the gas-phase reaction Pt(C5Me5)Me3 → Pt(C5Me5)Me2 + Me / ωB97M(2)//PBE0-D3(BJ) (remark: not checked against measurements) / BDE at 298 K 229.9 kJ mol⁻¹
gaseous bis(acetylacetonato)zinc (Zn(acac)2), C atom (bonded to O and 2 C; one of 4 alike), isolated-molecule calculation / RPBE ΔSCF on r2SCAN+rVV10 geometries (remark: its lab check passed, but lacked some of these elements) / vacuum-referenced C 1s core-level binding energy calibrated against one experimental peak 292.20 eV / C 1s binding energy shift relative to C bonded to 4 H in gas-phase CH4 1.36 eV
gas-phase dissociation P(OEt)⁻ → P + OEt⁻ / ωB97M-V//ωB97X-D3(BJ) (remark: not checked against measurements) / energy change on dissociation at 0 K 2.45 eV
Pb2ZrTiO6 [R3m], La on Pb's site, on the 3a site with 9 O neighbours at a mean 2.77 Å / DFT-HSE06 (remark: a lower state may be missing; a further charge may be stable; this method missed its lab check) / maximum stable charge state, q_max 1 e / minimum stable charge state 0.00 e